DFT results

Q: What does PBEsol give for NiAuIn4 (P4/mmm)?
A: The minimum optical phonon frequency ω_min at the Γ point (imaginary modes negative) is 76.00 cm⁻¹, the ρ_ph(300 K) in the ab plane is 5.895 μΩ-cm, the phonon contribution to the c-axis resistivity at 300 K is 7.273 μΩ-cm, the electron-phonon coupling constant λ is 0.284 and the electronic MFP λ_e (T = 300 K) is 17.59 nm.

Q: What does rVV10+U give for Y2Ag2ZnHgGa4 (C222)?
A: The mean density of states in a window of roughly ±0.2 eV centred on E_F is 0.369 states/eV per atom.